{"compound": "lutetium oxyselenide", "space_group": "No. 164", "method": "r2SCAN+rVV10", "calculated band-gap energy [eV]": 2.5}
{"compound": "CuInP4", "space_group": "No. 22", "method": "hybrid DFT (HSE06)", "calculated band-gap energy [eV]": 1.0}